At the PET-MAD-S 1.6 (machine-learned potential) level, Nb2CN (R-3m, no. 166) (+1.6% uniaxial deformation along [0001], cell otherwise fixed) shows an energy relative to the unstrained cell of 3.772 meV/atom and a uniaxial stress, positive in tension of 6.661 GPa.